Crystal, System, Method, Remark, ΔrE for separately adsorbed species [eV]
reaction Ru(cod)(CO)3* + O* → Ru(CO)3* + cyclo[CH(O)CH2CH2CHCHCH2CH2CH]* on Ru(0001), "cod: 1,5-cyclooctadiene", RPBE//rev-vdW-DF2, this method puts whole depositions too far uphill; a ligand is bound by another atom than usual, 0.91